| Compound | Space group | Functional | Remark | Result |
|---|---|---|---|---|
| hexagonal Sc4C2TeSe | P-6m2 | DFT (r2SCAN) | - | elastic constant (C11) 212 GPa; elastic constant (C12) 64.2 GPa; elastic constant (C13) 65.7 GPa; elastic constant (C33) 221 GPa; elastic constant (C44) 80.0 GPa |
| triclinic Cs4U3Mo3O20 | P1 | DFT (r2SCAN) | - | elastic constant (C11) 46.7 GPa; elastic constant (C12) 14.2 GPa; elastic constant (C13) 16.1 GPa; elastic constant (C22) 68.3 GPa; elastic constant (C23) 28.6 GPa; elastic constant (C33) 73.4 GPa |
| triclinic AuSnPSe3 | P-1 | r2SCAN+rVV10 | - | elastic constant (C45) 0.3 GPa; elastic constant (C46) -1.0 GPa; elastic constant (C56) -3.9 GPa |
| rhombohedral Ca2LaCu2Ge2 | R-3m | r2SCAN+rVV10 | - | elastic constant (C11) 102 GPa; elastic constant (C12) 24.4 GPa; elastic constant (C13) 22.6 GPa; elastic constant (C33) 41.7 GPa; elastic constant (C44) 13.7 GPa; elastic constant (C14) 3.9 GPa |
| triclinic Fe13Ge2 | P-1 | DFT (r2SCAN) | - | elastic constant (C44) 112 GPa; elastic constant (C55) 89.2 GPa; elastic constant (C66) 88.4 GPa; elastic constant (C14) 4.3 GPa; elastic constant (C15) 23.6 GPa; elastic constant (C16) -42.3 GPa |
| monoclinic SrP2 | P21/c | DFT (r2SCAN) | - | elastic constant (C11) 77.6 GPa; elastic constant (C12) 23.6 GPa; elastic constant (C13) 26.7 GPa; elastic constant (C22) 65.6 GPa; elastic constant (C23) 25.0 GPa; elastic constant (C33) 87.6 GPa |
| Sr3Cu4Ga2 | C2/m | DFT (r2SCAN) | - | elastic constant (C11) 81.0 GPa; elastic constant (C12) 21.0 GPa; elastic constant (C13) 30.3 GPa; elastic constant (C22) 120 GPa; elastic constant (C23) 37.7 GPa; elastic constant (C33) 76.6 GPa |
| monoclinic CuNbO3 | C2/m | DFT (r2SCAN) | - | elastic constant (C11) 100 GPa; elastic constant (C12) 30.9 GPa; elastic constant (C13) 49.2 GPa; elastic constant (C22) 86.0 GPa; elastic constant (C23) 34.1 GPa; elastic constant (C33) 181 GPa |
| tetragonal Ir5Sn7 | I4mm | DFT (r2SCAN) | - | elastic constant (C11) 252 GPa; elastic constant (C12) 128 GPa; elastic constant (C13) 98.7 GPa; elastic constant (C33) 248 GPa; elastic constant (C44) 55.1 GPa; elastic constant (C66) 94.8 GPa |
| monoclinic Sc4SbAsSe2 | P2/m | DFT (r2SCAN) | - | elastic constant (C44) 64.6 GPa; elastic constant (C55) 64.0 GPa; elastic constant (C66) 53.5 GPa; elastic constant (C15) -18.0 GPa; elastic constant (C25) 17.0 GPa; elastic constant (C35) 1.2 GPa |
| hexagonal RhAuZn | P63/mmc | DFT (r2SCAN) | - | elastic constant (C11) 231 GPa; elastic constant (C12) 175 GPa; elastic constant (C13) 112 GPa; elastic constant (C33) 302 GPa; elastic constant (C44) 29.2 GPa |
| BaCuZn | P-6m2 | DFT (r2SCAN) | - | elastic constant (C11) 52.7 GPa; elastic constant (C12) 40.5 GPa; elastic constant (C13) 25.8 GPa; elastic constant (C33) 43.3 GPa; elastic constant (C44) 8.8 GPa |
| Ni4Pt7 | P-1 | DFT (r2SCAN) | - | elastic constant (C45) 16.1 GPa; elastic constant (C46) 3.2 GPa; elastic constant (C56) 8.1 GPa |
| γ-Ca2GeO4 | - | DFT (r2SCAN) | - | elastic constant (C44) 54.8 GPa; elastic constant (C55) 55.4 GPa; elastic constant (C66) 44.4 GPa |
| C8H8Cl2O6 | P21/c | r2SCAN+rVV10 | - | elastic constant (C44) 6.3 GPa; elastic constant (C55) 5.2 GPa; elastic constant (C66) 12.6 GPa; elastic constant (C15) -6.1 GPa; elastic constant (C25) -1.1 GPa; elastic constant (C35) 1.1 GPa |
| monoclinic Ba2ZnB2S6 | C2/m | DFT (r2SCAN) | elastically unstable | elastic constant (C44) -3.8 GPa; elastic constant (C55) 9.2 GPa; elastic constant (C66) 23.0 GPa; elastic constant (C15) -1.4 GPa; elastic constant (C25) -0.4 GPa; elastic constant (C35) -2.1 GPa |